Computed values

ωB97M-V//ωB97X-D3(BJ) gives the electron-induced dipolar dissociation of gaseous GeH(NH2)2 into GeH(NH2)⁺ and NH2⁻ (remark: not checked against measurements) a thermochemical threshold energy at 0 K of 9.83 eV.
B2GP-PLYP-D3(BJ)//ωB97X-D3(BJ) gives Bi(SiH3)(g) + e⁻ → Bi(g) + SiH3⁻(g) (remark: not checked against measurements) a thermochemical threshold energy at 0 K of 0.77 eV.
ωB97M-V//ωB97X-D3(BJ) gives the gas-phase dissociative ionization e⁻ + Hmmp → CH3OCHC(CH3)2OH⁺ + H + 2 e⁻ (parent molecule: 1-methoxy-2-methyl-2-propanol) a thermochemical threshold energy at 0 K of 10.33 eV.
PBE0-D3(BJ)//ωB97X-D3(BJ) predicts that the gas-phase ion-pair formation e⁻ + RhCp(CO)(PMe3) → RhCp(PMe3)⁻ + CO⁺ + e⁻ (remark: not checked against measurements) has a thermochemical threshold energy at 0 K of 15.97 eV.
r2SCAN-D4//ωB97X-D3(BJ) gives the gas-phase dissociative electron attachment e⁻ + BOBr → BO⁻ + Br (remark: not checked against measurements) a thermochemical threshold energy at 0 K of 2.03 eV.
B2GP-PLYP-D3(BJ)//ωB97X-D3(BJ) gives the gas-phase ion-pair formation e⁻ + GeEt4 → GeEt3⁺ + C2H5⁻ + e⁻ (remark: not checked against measurements) a thermochemical threshold energy at 0 K of 9.62 eV.
PBE0-D3(BJ)//ωB97X-D3(BJ) predicts that the gas-phase dissociative electron attachment e⁻ + TiH3Cl → TiH2Cl⁻ + H (remark: not checked against measurements) has a thermochemical threshold energy at 0 K of 0.60 eV.
B2GP-PLYP-D3(BJ)//ωB97X-D3(BJ) gives the gas-phase dissociative electron attachment e⁻ + BH(NH2) → BH⁻ + NH2 (remark: not checked against measurements) a thermochemical threshold energy at 0 K of 4.98 eV.
PBE0-D3(BJ)//ωB97X-D3(BJ) gives TiH2⁻ formation by electron attachment to gas-phase TiH3 with loss of a neutral hydrogen atom (remark: not checked against measurements; a ground state's spin is unsure) a thermochemical threshold energy at 0 K of 1.75 eV.
B2GP-PLYP-D3(BJ)//ωB97X-D3(BJ) gives the gas-phase dissociative ionization e⁻ + SiH2(vinyl) → SiH2⁺ + C2H3 + 2 e⁻ (remark: not checked against measurements) a thermochemical threshold energy at 0 K of 12.15 eV.
ωB97M-V//ωB97X-D3(BJ) gives the electron-induced heterolytic cleavage ZrHF → ZrF⁺ + H⁻ in the gas phase (remark: not checked against measurements) a thermochemical threshold energy at 0 K of 8.95 eV.
PBE0-D3(BJ)//ωB97X-D3(BJ) gives the gas-phase dissociative ionization e⁻ + SeCl(OEt) → SeCl⁺ + OEt + 2 e⁻ (remark: not checked against measurements; a structure keeps a stray imaginary mode) a thermochemical threshold energy at 0 K of 11.47 eV.
B2GP-PLYP-D3(BJ)//ωB97X-D3(BJ) gives the gas-phase ion-pair formation e⁻ + WCl5(OiPr) → WCl5⁻ + OiPr⁺ (rearranged) + e⁻ (remark: not checked against measurements) a thermochemical threshold energy at 0 K of 5.61 eV.
PBE0-D3(BJ)//ωB97X-D3(BJ) predicts that the reaction CoH(CO)4(g) + e⁻ → CoH(CO)3⁻(g) + CO(g) (remark: not checked against measurements; the double hybrid and the other functionals disagree) has a thermochemical threshold energy at 0 K of -0.22 eV.
CCSD(T)//ωB97X-D3(BJ) predicts that the gas-phase dissociative electron attachment e⁻ + InMe2(O2CH) → InMe(O2CH) + CH3⁻ (remark: not checked against measurements) has a thermochemical threshold energy at 0 K of 2.75 eV.
CCSD(T)//ωB97X-D3(BJ) predicts that the gas-phase reaction e + C2F → CF + C⁺ + 2e (parent molecule: fluoroethynyl radical) (remark: not checked against measurements) has a thermochemical threshold energy at 0 K of 16.31 eV.